| Compound | System | Theory | Remark | Result |
|---|---|---|---|---|
| Ga-substituted Pbca Hf₀.₅Zr₀.₅O₂ (antipolar orthorhombic), Ga/(all cations) = 6.25%, compensating O vacancy site fraction = 1.56% | in-plane lattice fixed to the polar phase's (111) plane at +3% biaxial strain, most stable orientation of this phase, one Hf₁₅Zr₁₅Ga₂O₆₃ special quasirandom structure | DFT (LDA) | not checked against measurements | calculated VBM–CBM gap (counting any defect levels) 3.8 eV |
| layered hexagonal phase of Al₀.₆₇Sc₀.₃₃N with a lutetium cation fraction of 4.17%, constrained to stay flat | cell and ions relaxed to zero stress, single Al₃₀Sc₁₆Lu₂N₄₈ SQS cell | HSE06 on r2SCAN+rVV10 geometries | this method missed its lab check | calculated VBM–CBM gap (counting any defect levels) 2.5 eV |
| monoclinic (P21/c) ZrO2 with Nd on 12.5% of the cation sites and compensating vacancies on 3.12% of the O sites | stress-free, one quasi-random Zr28Nd4O62 cell | DFT (PBEsol) | not checked against measurements; 4f levels left out | calculated VBM–CBM gap (counting any defect levels) 3.6 eV |
| wurtzite AlN with Zn on 8.33% of the cation sites and Si on 8.33% of the cation sites | (0001) film at 0% biaxial strain, one quasi-random Al40Zn4Si4N48 cell | HSE06 on r2SCAN+rVV10 geometries | this method missed its lab check | calculated VBM–CBM gap (counting any defect levels) 4.7 eV |
| polar orthorhombic (Pca21) ZrO2 with Y on 6.25% of the cation sites and Ta on 6.25% of the cation sites | stress-free, one quasi-random Zr28Y2Ta2O64 cell | HSE06 on r2SCAN+rVV10 geometries | not checked against measurements | calculated VBM–CBM gap (counting any defect levels) 5.3 eV |
| non-polar orthorhombic HfO₂ (space group Pbcn) doped with 6.25 cat.% Sn | cell and ions relaxed to zero stress, single Hf₃₀Sn₂O₆₄ SQS cell | HSE06 on r2SCAN+rVV10 geometries | not checked against measurements | calculated VBM–CBM gap (counting any defect levels) 6.1 eV |
| layered hexagonal (held flat) Al0.75Sc0.25N with Hf on 6.25% of the cation sites and compensating vacancies on 2.08% of the cation sites | stress-free, one quasi-random Al32Sc12Hf3N48 cell | r2SCAN+rVV10 | the same calculation in HSE06 missed its lab check | calculated VBM–CBM gap (counting any defect levels) 2.1 eV |
| α-PbO2-type TiO2 with 4 In for Ti and 4 Sb for Ti in 8 formula units | lowest arrangement found, stress-free, space group P2/c | HSE06 on r2SCAN+rVV10 geometries | not checked against measurements; the α-PbO2-type cell's phonons weren't tested | calculated VBM–CBM gap 3.0 eV |
| baddeleyite-type (P21/c) HfO₂ with 1.56% of O sites left empty and no charge compensation of the vacancies | pseudomorphic to the polar phase's (111) plane biaxially strained by -2%, adopting its own minimum-energy orientation, Hf₃₂O₆₃ cell | HSE06 on r2SCAN+rVV10 geometries | not checked against measurements; the monoclinic phase is strongly distorted | calculated VBM–CBM gap (counting any defect levels) 2.9 eV |
| polar orthorhombic HfO₂ (space group Pca2_1) with 12.5% of the cations replaced by Sc and 6.25% of the anions replaced by F | σ = 0, Hf₂₈Sc₄O₆₀F₄ SQS (one configuration), homogeneous P reversal through Pbcm, O anions traversing the metal planes | HSE06 on r2SCAN+rVV10 geometries | - | calculated VBM–CBM gap (at the transition state) 5.8 eV |
| tetragonal (P42/nmc) ZrO2 with Lu on 18.8% of the cation sites and compensating vacancies on 4.69% of the O sites | stress-free, one quasi-random Zr26Lu6O61 cell | HSE06 on r2SCAN+rVV10 geometries | not checked against measurements; nearer to cubic than to tetragonal | calculated VBM–CBM gap (counting any defect levels) 5.4 eV |
| Hf₀.₅Zr₀.₅O₂:Sc (Pca2₁, 6.25% cation-site substitution, 1.56% of O sites vacant for charge balance) | (111) epitaxial film, +1% biaxial strain, alloy modeled by one Hf₁₅Zr₁₅Sc₂O₆₃ SQS | DFT (PBEsol) | not checked against measurements | calculated VBM–CBM gap (counting any defect levels) 3.5 eV |